{"formula": "a-Al2O3 (7.2 OH/nm²)", "case": "inhibitor layer of (dimethylamino)dimethyl(3,3,3-trifluoropropyl)silane (bound by SiMe2(C2H4CF3)(NMe2) + H* → SiC5H10F3* + C2H7N), 1.11 nm² cell", "xc": "optB88-vdW//r2SCAN+rVV10", "remark": "r2SCAN+rVV10 missed its lab check on layers' densities and losses; one patch of a glass that a learned potential made; the slab has a lower form", "saturation coverage, until sites run out or further molecules gain over 0.5 eV less than the first [molecules per nm²]": 2.7}
{"formula": "the reaction Ru(EtCp)* → Ru* + (EtCp)* on Ru(10-11)", "xc": "RPBE//rev-vdW-DF2", "remark": "this method puts whole depositions too far uphill", "reaction energy for separately adsorbed reactants and products [eV]": 0.61}
{"formula": "monoclinic HfO2", "sg": "P21/c", "case": "N substitutional on O next to a vacancy on the O sublattice (N_O–V_O), charge 0, spin 1/2, on the O site with 4 Hf at a mean 2.20 Å and the O site with 3 Hf at a mean 2.08 Å, about C1 symmetry, nucleus: Hf with 5 O at 2.05 to 2.25 Å and 1 N at 2.08 Å, 3.44 Å from the atom with the most spin", "xc": "PBEsol on HSE06 geometries", "spin-up minus spin-down electron count in the atom's Voronoi cell [electrons]": 0.167}
{"formula": "Mo(CO)6* + O* → Mo(CO)5* + CO2* on Mo(110) predosed to 9.1 O per nm²", "case": "1.75 nm² cell", "xc": "rev-vdW-DF2", "remark": "the barrier may be too high, as the path starts above the reactants' lowest state; the saddle has no imaginary mode on a rigid slab", "r(Mo···C) of the scissile bond in the transition structure [Å]": 2.40, "C–O distance in the transition state, forming bond [Å]": 1.41, "net charge on the adsorbate at the saddle point (Bader partitioning) [e]": -2.67, "zero-point energy contribution to the forward activation barrier [eV]": 0.04}
{"formula": "Si(110), with one H on each top Si atom", "case": "band of the Si-H stretch of SiH bonded to three Si (5 modes per cell) at the reacting site before the step Si-H* + MoO2Cl2 → Si-MoO2Cl* + HCl, 1.3 nm² cell", "xc": "PBEsol", "remark": "not checked against measurements; rough, from few k-points", "integrated IR absorption intensity per cell, summed over both in-plane polarisations [km/mol]": 320}
{"formula": "In-Ga-Zn oxide (amorphous, 3:2:1 metal atomic ratio)", "case": "Ga atom (bonded to 4 O at 1.83 to 1.87 Å), defect-free, quenched sample 1", "xc": "r2SCAN", "remark": "such values missed their lab check; a learned potential made the glass", "NQCC C_Q for Ga-71 [MHz]": -14.9, "asymmetry parameter η of the electric field gradient tensor": 0.80}
{"formula": "an intermediate of the gas-phase ligand exchange Ir(acac)(CO)2 + BH3 → IrH(CO)2 + BH2OC(CH3)(CHC(CH3)(O))", "case": "singlet, with both the old and the new bonds; acac: acetylacetonate", "xc": "PBE0-D3(BJ)//ωB97X-D3(BJ)", "remark": "not checked against measurements", "ΔH_298 with respect to the isolated reactants [kJ mol⁻¹]": -74.2}
{"formula": "one Mo adatom on strained W(110) (εxx = εyy = +3%)", "xc": "r2SCAN+rVV10", "adatom–W bond length (shortest) at the lowest-barrier diffusion transition state [Å]": 2.38, "elevation above the unadsorbed surface's outermost atom at the activated state of the easiest hop [Å]": 1.85, "atoms-in-molecules (AIM) charge at the saddle point of the minimum-barrier hop [e]": -0.05, "magnitude of the Hirshfeld atomic spin population N↑ − N↓ of the adatom at the easiest hop's saddle point [μB]": 0.00}
{"formula": "isolated neutral Ne–Pb diatomic system", "case": "lowest electronic state found, spin-unrestricted", "xc": "scalar-relativistic r2SCAN", "twice the total spin projection (2S_z) at 0.25 Å": 2, "twice the total spin projection (2S_z) at 0.3 Å": 0.00, "twice the total spin projection (2S_z) at 0.35 Å": 2, "twice the total spin projection (2S_z) at 0.4 Å": 2, "twice the total spin projection (2S_z) at 0.45 Å": 2, "twice the total spin projection (2S_z) at 0.5 Å": 2}
{"formula": "aqueous cleavage of the Ge-Si bond of GeH-Si at a corner of a ten-atom cage cut from silicon and capped with H, as on a (111) face, with Si elsewhere (a cluster model of SiGe) by OH⁻", "case": "3 further explicit waters, etchant at 1 mol/L, direct path with no adduct", "xc": "PBE0-D3(BJ)/SMD//B3LYP-D4", "remark": "this method missed its lab check; the change with temperature is unreliable; ωB97M-V's barriers for Ge and SiGe are far above those from measured etch rates", "lg(k/s⁻¹) per bond from Eyring theory at 80 °C and c(etchant) = 1 mol/L": -8.0}
{"formula": "InGaZnO4", "sg": "P2/m", "case": "vacancy of In, Ga and Zn ordered in rows, charge 0, spin 1/2, on the In site with 6 O at a mean 2.19 Å, about C1 symmetry, nucleus: In with 6 O at 2.08 to 2.41 Å, 2.41 Å from the atom with the most spin", "xc": "r2SCAN on HSE06 geometries", "remark": "the state is in doubt", "CQ(¹¹⁵In) [MHz]": 216, "spin-up minus spin-down electron count in the atom's Voronoi cell [electrons]": -0.002}
{"formula": "a-Si3N4 with an areal density of 4.3 per nm² for NH2 and 4.3 per nm² for NH", "case": "reaction MoO2Br2 → MoO2Br2* (in which the surface's Si-N bond parts), 1.16 nm² cell, gas at 10 Pa", "xc": "transition-state theory on rev-vdW-DF2//r2SCAN+rVV10", "remark": "this method missed its lab check on sticking probabilities; its edge-sharing tetrahedra may be unusually reactive; one patch of a glass that a learned potential made; the product can fall back, so it assumes a further step that takes 1 s; the slab has a lower form; with estimated vibrations", "log10 of the net turnover frequency in s⁻¹ at 150 °C, neglecting competing reactions": 0.2, "log10 of the net turnover frequency in s⁻¹ at 250 °C, neglecting competing reactions": -1.2, "log10 of the net turnover frequency in s⁻¹ at 350 °C, neglecting competing reactions": -3.2, "log10 of the net turnover frequency in s⁻¹ at 450 °C, neglecting competing reactions": -4.6}